{"formula": "C₄H₆MnO₆", "sg": "No. 19", "xc": "r2SCAN+U+rVV10", "elastic constant C44 [GPa]": 12.3, "elastic constant C55 [GPa]": 11.0, "elastic constant C66 [GPa]": 20.0}
{"formula": "Y2Ni5B4", "sg": "C2/m", "xc": "r2SCAN meta-GGA", "elastic constant C44 [GPa]": 74.3, "elastic constant C55 [GPa]": 53.4, "elastic constant C66 [GPa]": 123, "elastic constant C15 [GPa]": 21.5, "elastic constant C25 [GPa]": -10.5, "elastic constant C35 [GPa]": -0.8}
{"formula": "PdSrAs", "sg": "No. 194", "xc": "r2SCAN meta-GGA", "ρλ product along the least favorable axis [×10⁻¹⁶ Ω m²]": 92.2}
{"formula": "MnIn2CrO6", "sg": "P1", "xc": "r2SCAN+U", "elastic constant C11 [GPa]": 322, "elastic constant C12 [GPa]": 163, "elastic constant C13 [GPa]": 125, "elastic constant C22 [GPa]": 304, "elastic constant C23 [GPa]": 114, "elastic constant C33 [GPa]": 231}
{"formula": "SrRh6Sn3Sb", "sg": "P-6m2", "xc": "r2SCAN meta-GGA", "atomic volume [A^3/atom]": 18}
{"formula": "RuNiY₂", "sg": "No. 225", "xc": "r2SCAN meta-GGA", "color coordinate L*": 73, "CIELAB a*": 3, "yellowness (b*)": 3, "chroma in the CIE L*a*b* colour space": 4}
{"formula": "FrClF₄", "sg": "No. 15", "xc": "HSE06 hybrid DFT", "computed E_g^dir [eV]": 5.74, "computed band gap with SOC [eV]": 5.72, "computed lowest direct energy gap with spin–orbit effects [eV]": 5.72}
{"formula": "PuRbO₃", "sg": "No. 221", "xc": "HSE06 hybrid DFT", "computed bandgap energy [eV]": 2.6}
{"formula": "Sc5As2P2", "sg": "Cmce", "xc": "r2SCAN meta-GGA", "remark": "metallic, and in good metals electrons carry most of the heat", "Pugh ratio (K/G)": 1.75, "speed of longitudinal sound waves [km/s]": 6.17, "shear-wave speed c_s [km/s]": 3.52, "Debye-averaged speed of sound [km/s]": 3.91, "Debye temperature [K]": 437, "κ_L,min [W/(m K)]": 1.0}
{"formula": "Ta₂GaAu₂Se₄", "sg": "No. 156", "xc": "r2SCAN+rVV10", "Ta-site μ_spin magnitude (incl. SOC) [μ_B]": 0.23}
{"formula": "ordered Sr₀.₂₅Ca₀.₇₅Br₂", "sg": "No. 166", "xc": "r2SCAN+rVV10", "ΔE(VB1–VB2) [eV]": 0.35}
{"formula": "SnBiSbO₆", "sg": "No. 149", "xc": "r2SCAN meta-GGA", "EFG V_zz (Bi) [×10²¹ V/m²]": -6.63, "asymmetry parameter of the electric field gradient at Bi": 0.00, "magnitude of the Bi quadrupole coupling constant [MHz]": 67.7, "position of the highest-frequency peak in the bismuth NQR spectrum [MHz]": 11.3, "EFG V_zz (Sn) [×10²¹ V/m²]": 6.71, "asymmetry parameter of the electric field gradient at Sn": 0.00}